Simulation summary

GGA-PBEsol gives a 2D slab of monoclinic TaInOBr4 (C2, No. 5) (2 layers) an EA of 5.28 eV.